[PBEsol] TaNb2AsP2 (Imm2), neutral Ta vacancy (next to 6 P), 48-atom cell, from the pure elements: formation energy = 4.7 eV
[WC] rock-salt potassium chloride (Fm3̄m), neutral vacant K site, K-rich case, periodic cell with 32 atoms (remark: doubtful: it includes the strain energy of another functional's geometry): formation energy = 5.3 eV
[MACE-MPA-0 (machine-learned potential)] BaIrNiAs₂ (I4̄m2), neutral interstitial Ni, 25-atom simulation cell, with respect to the elemental phases: formation energy = 1.3 eV
[PET-MAD-S 1.6 (machine-learned potential)] Ti₂Ru₃Ga (P3̄m1), neutral Ti on the Ru site (next to 1 Ga, 6 Ru and 7 Ti), 36-atom simulation cell, with respect to the elemental phases: formation energy = 1.7 eV